First-principles data

Ba2SrAl2As4 [C2/m] by r²SCAN -> atomic volume 28.4 Å³/atom
half-Heusler SnIrNb by HSE06 -> computed Eg 1.33 eV
trigonal KNa2At3 [P-3m1] by LDA (VWN) -> computed Eg 2.39 eV
Mg3MnFe2Pt6 [Cmmm] by GGA-PBEsol (remark: not the ground state; doubtful: it relaxed to a cell whose proportions differ from the given one's by over 8%) -> heat of formation -0.49 eV atom⁻¹
cubic InAgZr6 [Pm-3] by r²SCAN+SOC -> heat of formation -0.17 eV atom⁻¹
tetragonal CdAg2SiO4 [I-42m], keeping the Ag2ZnSiO4 lattice by N12 -> computed direct band gap 0.943 eV
orthorhombic Si [Pbam] by r²SCAN -> unit-cell edge length a 7.297 Å, length of lattice vector b 11.94 Å, c-axis length 3.845 Å, density 2.228 g/cm^3, average nearest-neighbor distance 2.337 Å [experimental value: Si (Fd-3m): density 2329 kg/m³ (293 K)]
CsYSnCl6 [P312], -1.5% biaxial strain in the (0001) plane by mBEEF -> atomic volume 37.5 Å³/atom
trigonal Al2SrC2 [P-3m1], ε_biax = -0.5% in the (0001) plane by TASK -> computed direct band gap 2.154 eV
monoclinic Tl3TeCl [C2/m] by r²SCAN+rVV10 -> avg. NN distance at the Te site (6 neighbors) 3.226 Å
tetragonal InSbS2 [P4/mmm] by GGA-PBEsol -> heat of formation -0.23 eV atom⁻¹
tetragonal CdZnPt8Co2 [I4/mmm] by WC -> magnetization M 0.45 μB per atom
CrTiWN3 [P3m1] by r²SCAN -> heat of formation -0.84 eV atom⁻¹
trigonal In4AsSb3 [P3m1] by HSE06 -> atomic volume 33.4 Å³/atom
θ-Al2O3, uniaxial strain ε = -1.5% along [010] by r²SCAN -> energy difference ΔE with respect to the unstrained lattice 2.530 meV atom⁻¹, axial stress under uniaxial loading (tensile positive) -5.842 GPa
tetragonal Pd4Nb [I4/m] by HSE06 -> density of states within about 0.2 eV of the Fermi energy 0.523 states/eV per atom, isotropic shear modulus μ (Hill approximation) 68.65 GPa, Young's modulus E in the Hill approximation 185.0 GPa, elastic tensor component C11 271.9 GPa, elastic tensor component C12 143.7 GPa, elastic tensor component C13 182.1 GPa
orthorhombic Bi2O2S [Pnnm] by r²SCAN+D3(BJ)+SOC -> computed direct band gap 1.351 eV
tetragonal NiSi [P4/nmm], keeping the PdSi lattice by PBEsol+DMFT -> long-time d-shell moment in the paramagnet (maximum over sites) 0.045 Bohr magnetons, largest instantaneous d-shell magnetic moment 0.998 Bohr magnetons, effective mass enhancement 1.196
orthorhombic K2TeS2 [Cmc2_1] by GGA-PBEsol -> computed Eg 0.82 eV
orthorhombic Bi2CsF7 [Cmmm] by SevenNet-l3i5 (machine-learned potential) -> atomic volume 20.2 Å³/atom
GeSiC2 [P-6m2], at 1.5 GPa by r²SCAN+D3(BJ) -> relative volume variation -4.537 %
tetragonal CdKP [P4/nmm] by PET-OMat-S+D3(BJ) (machine-learned potential) -> atomic volume 24.9 Å³/atom
rhombohedral MoTa4 [R-3m], uniaxial strain ε = +0.75% along [11-20] by SevenNet-l3i5 (machine-learned potential) -> energy difference ΔE with respect to the unstrained lattice 0.239 meV atom⁻¹, axial stress under uniaxial loading (tensile positive) 0.569 GPa
ReO3-type WO3, [001]–[110] shear strain: +2.25% by GLLB-SC -> computed Eg 2.16 eV [experimental value: WO3 (P21/c): band gap 2.7 eV (n-type)]